DFT results

With LAK, we obtain for Mg2Rh (I4/mmm) (remark: not checked against measurements) a total Fermi surface area, summed over both spins of 23.1 Å⁻², a Fermi velocity averaged over the Fermi surface of 8.44 ×10⁵ m/s and a DOS at EF of 0.295 states/(eV atom).